First-principles data

Compound	Symmetry	Case	Functional	Remark	Result
IrNi7	Fm-3m, cubic	-	optB88-vdW	-	N(E) within ~0.2 eV of EF 1.857 states/eV per atom; spin polarisation near the Fermi level -46.94 %; largest atomic spin magnetic moment 0.762 Bohr magnetons
Ge3Y	Cmcm, orthorhombic	-1% isotropic strain within the (100) plane	HSE12s	-	N(E) within ~0.2 eV of EF 0.308 states/eV per atom
La2ZnSb4	P-4m2	-	PBEsol	-	E_f -0.82 eV per atom
CoScSi2Ta	C2/m, monoclinic	-1% isotropic strain within the (010) plane	MACE-MPA-0 (machine-learned potential)	-	E(ε) − E(0) 2.776 meV per atom; average in-plane normal stress (+ tensile, − compressive) -3.017 GPa
Fe3Ni4Si	I4/mmm, tetragonal	-	PBEsol	-	C13 168.4 GPa; C33 319.7 GPa; C44 123.1 GPa; largest atomic spin magnetic moment 2.508 Bohr magnetons; Voigt-Reuss-Hill Poisson ratio ν_VRH 0.312; polycrystalline longitudinal elastic wave velocity vl 6.274 km s⁻¹
GaBr2 (digallium tetrabromide)	Cm, monoclinic	using the GaI2 cell parameters	mTASK	doubtful	average electron effective mass 4.35 m0
Ge4Pd3Zr	Pm, monoclinic	-	r2SCAN	-	N(E) within ~0.2 eV of EF 0.513 states/eV per atom
Na2PdF3Cl	Amm2	-	SevenNet-0 (machine-learned potential)	-	E_f -1.87 eV per atom